Calculated properties

According to rev-vdW-DF2, inward diffusion of H at the Al-terminated θ-CuAl2(001) surface (1.4 H atoms/nm², from its most stable site up to 2.15 Å deep to that 2.15 to 4.3 Å deep) (remark: not checked against measurements) has a rate prefactor (300 °C) of 1.2e+13 s⁻¹.
At the rev-vdW-DF2 level, fluorine in-diffusion at Ir(111) (the most weakly bound atom of an adsorbed layer of 5.2 F atoms/nm² (3 per cell), with the others left on the surface, from its most stable site on the surface to that 2.15 to 4.3 Å deep) (remark: not checked against measurements; metastable, as a structure with another adatom moved lies lower; rough, as the saddle is mainly a motion of other atoms; the saddle leads to a state with a displaced host atom; the saddle leads to a state with another adatom moved) shows a rate prefactor (300 °C) of 1.6e+12 s⁻¹.
At the rev-vdW-DF2 level, near-surface P diffusion into the Si-terminated (112) slab of tetragonal MoSi2 (phosphorus coverage 1.2 nm⁻², from the most favorable site on the surface to the most favorable one at most 2.15 Å beneath it) (remark: not checked against measurements; the saddle leads to a state with a displaced host atom) shows a rate prefactor (300 °C) of 4.8e+12 s⁻¹.
According to rev-vdW-DF2, F out-diffusion at Al-terminated RuAl(100) (fluorine at 1.4 atoms/nm², resurfacing from the most favorable site at most 2.15 Å deep to the most favorable surface site) (remark: not checked against measurements; only for the fall into a nearer minimum, so the whole way out may be far slower; the saddle leads to a state with a displaced host atom) has a rate prefactor (300 °C) of 3.4e+12 s⁻¹.